First-principles data

decomposition of surface-bound Mo(cyclo-CCHCHCHCH) to adsorbed Mo and adsorbed cyclo-CCHCHCHCH on molybdenum (321) / rev-vdW-DF2 (remark: this method puts whole depositions too far uphill) / energy of reaction with all species adsorbed separately 0.09 eV